Calculated properties

At the r2SCAN+rVV10 level, a C atom (bonded to 3 F and C; one of 2 alike) of intact adsorbed hexafluoroacetylacetone (enol) on (0001) face of hexagonal-phase La₂O₃ after hydroxylation, with OH at an areal density of 10.0 nm⁻² (areal coverage of 0.83 per square nanometer) (remark: one of several forms of this termination; the surface is metastable, as it has a lower form; a bond of the surface opens) shows a shortest bond length C-F of 1.33 Å, a longest bond length C-F of 1.37 Å, a bond length C-C of 1.55 Å and a height above the adsorbate-free surface's top heavy atom of 2.2 Å.